Computed values

At the r²SCAN+D3(BJ) level, a neutral Mg vacancy in MgTi2C (R-3m) (28-atom cell) (remark: doubtful: the average over energy may be far from the value at the Fermi level itself, and can even change the other way) shows an average DOS within approximately ±0.4 eV of the Fermi level of 0.503 states/eV per atom.